Experiment gives LiBr (Fm-3m) a band gap of 7.6 eV (rock salt, mostly low-temperature values). Within GW (G0W0@PBE), rock-salt LiBr (Fm-3m) is found to have a theoretical band-gap energy of 7.32 eV.
WMoP3As (Cm) was studied in r²SCAN+rVV10 (remark: doubtful: it includes the strain energy of another functional's geometry), where its E_form equals -0.36 eV/atom.